Calculated properties

rVV10 predicts that TaWMo2S8 (P3m1) (+1.5% biaxial strain in the (0001) plane, other dimensions held) (remark: without LO-TO splitting) has a highest optical phonon frequency at Γ of 426 cm^-1.